DFT results

When an inhibitor layer of aniline (bound by aniline + OH* → C6H6N* + H2O) on hydroxylated wurtzite ZnO(0001), with 5.6 bridging OH per nm² (1.44 nm² cell) is calculated with rev-vdW-DF2//r2SCAN+rVV10 (remark: r2SCAN+rVV10 missed its lab check on layers' densities and losses; the full layer is unfavourable at 200 °C and 100 Pa), the reaction energy per newly adsorbed molecule as the surface density rises from 4.2 to 4.9 molecules/nm² is 0.55 eV and the reaction energy per newly adsorbed molecule as the surface density rises from 4.9 to 5.5 molecules/nm² is 1.49 eV.